Relaxed structures from a DFT study of the aqueous cleavage of the Si-N bond of SiF3-NHCH3 (a cluster model of SiCN) by water; 3 further explicit waters

They can include metastable forms and fragments. Learned potentials proposed many of the starting structures.

The reactants' complex (1 C, 3 F, 12 H, 1 N, 4 O and 1 Si atoms, singlet), relaxed in B3LYP-D4 in a continuum of water:
22
pbc="F F F"
C 2.284 -1.391 0.498
N 1.581 -0.105 0.456
Si 1.043 0.761 1.756
F -0.246 0.209 2.54
F 2.138 0.862 2.912
F 0.633 2.239 1.327
O -1.201 -1.728 -1.041
O -1.788 2.12 -0.928
O 0.086 0.491 -2.058
O -2.606 -0.016 0.596
H 2.767 -1.533 1.476
H 3.069 -1.419 -0.272
H 1.6 -2.24 0.33
H 1.191 0.13 -0.464
H -0.68 -1.013 -1.481
H -0.543 -2.263 -0.571
H -2.155 1.408 -0.345
H -2.528 2.393 -1.491
H 0.214 0.626 -3.009
H -0.584 1.162 -1.77
H -2.162 0.01 1.458
H -2.115 -0.703 0.08

The products' complex (1 C, 3 F, 12 H, 1 N, 4 O and 1 Si atoms, singlet), relaxed in B3LYP-D4 in a continuum of water:
22
pbc="F F F"
C -0.495 -1.729 -2.196
N -0.694 -1.678 -0.729
Si -0.843 2.08 0.159
F 0.345 1.24 -0.699
F -2.053 2.939 1.016
F -0.859 3.246 -0.999
O 0.228 2.25 1.436
O 1.815 -1.755 0.539
O 2.278 0.533 1.955
O -1.862 0.763 -0.024
H 0.012 -2.665 -2.461
H 0.12 -0.873 -2.497
H -1.471 -1.678 -2.696
H -1.178 -0.796 -0.442
H 1.914 -2.483 1.171
H -0.131 2.718 2.204
H 0.222 -1.717 -0.219
H 3.094 0.97 1.669
H 1.557 1.181 1.756
H 1.995 -0.932 1.063
H -2.73 0.851 0.397
H -1.264 -2.466 -0.403

An intermediate (1 C, 3 F, 12 H, 1 N, 4 O and 1 Si atoms, singlet), relaxed in B3LYP-D4 in a continuum of water:
22
pbc="F F F"
C -2.394 -0.109 1.319
N -2.113 -0.835 0.053
Si -0.45 -1.851 -0.082
F 0.915 -2.807 -0.234
F -1 -2.761 1.156
F -0.973 -2.288 -1.567
O 0.368 -0.454 0.161
O 0.008 2.125 -0.699
O 2.754 2.374 -0.776
O 3.018 -0.204 0.117
H -2.399 -0.824 2.151
H -1.611 0.639 1.485
H -3.37 0.389 1.258
H -2.138 -0.163 -0.722
H 0.027 1.203 -0.35
H -2.893 -1.475 -0.136
H -0.403 2.651 0.004
H 3.463 -0.754 -0.546
H 3.034 0.716 -0.252
H 3.025 2.523 -1.695
H 1.765 2.379 -0.795
H 1.367 -0.475 0.148

An intermediate (1 C, 3 F, 12 H, 1 N, 4 O and 1 Si atoms, singlet), relaxed in B3LYP-D4 in a continuum of water:
22
pbc="F F F"
C -2.196 -0.489 -2.268
N -0.89 -0.857 -1.672
Si -0.566 -0.63 0.251
F 0.971 -1.224 -0.078
F -1.25 -2.153 0.469
F -2.041 0.165 0.417
O 2.542 1.663 0.441
O 0.128 1.09 -0.267
O -0.137 -0.392 1.901
O 2.388 0.114 2.64
H -2.367 0.585 -2.136
H -2.996 -1.045 -1.764
H -2.201 -0.732 -3.339
H -0.71 -1.846 -1.87
H 3.202 1.305 -0.173
H -0.151 -0.353 -2.172
H 1.093 1.311 -0.011
H -0.426 1.838 0.008
H -0.833 0.019 2.43
H 2.627 1.122 1.273
H 1.432 -0.088 2.442
H 2.381 0.598 3.479

An intermediate (1 C, 3 F, 12 H, 1 N, 4 O and 1 Si atoms, singlet), relaxed in B3LYP-D4 in a continuum of water:
22
pbc="F F F"
C -1.768 1.24 -1.317
N -0.713 0.578 -0.538
Si 0.95 1.001 -0.533
F 1.55 2.228 0.363
F 0.865 1.97 -1.892
F 2.061 0.037 -1.246
O -0.754 -2.132 -1.507
O 1.235 -0.061 0.985
O 0.084 0.697 3.221
O 0.872 -2.617 0.631
H -1.497 1.276 -2.38
H -2.702 0.667 -1.225
H -1.965 2.273 -0.979
H 0.323 -2.599 -0.195
H 1.125 -1.065 0.882
H -0.737 -1.168 -1.279
H 0.671 1.247 3.763
H -1.07 0.212 0.343
H 0.799 0.226 1.844
H -0.687 1.26 3.043
H -0.332 -2.192 -2.377
H 1.691 -3.077 0.392

An intermediate (1 C, 3 F, 12 H, 1 N, 4 O and 1 Si atoms, singlet), relaxed in B3LYP-D4 in a continuum of water:
22
pbc="F F F"
C -2.069 0.699 0.223
N -1.121 0.541 -0.889
Si -0.399 -0.954 -1.403
F -1.274 -2.16 -2.099
F -0.672 -1.684 0.128
F -0.085 -0.299 -2.951
O 0.57 -1.192 2.498
O 1.257 -1.264 -1.186
O 2.233 -0.062 0.901
O 0.961 2.039 0.252
H -2.992 0.109 0.091
H -2.352 1.759 0.312
H -1.607 0.396 1.172
H -1.373 1.139 -1.674
H 0.076 -0.575 3.061
H -0.031 -1.405 1.751
H 1.792 -1.025 -1.96
H 1.971 -0.606 0.08
H 1.816 0.867 0.698
H 1.657 -0.463 1.649
H 1.413 2.58 -0.415
H 0.229 1.559 -0.24
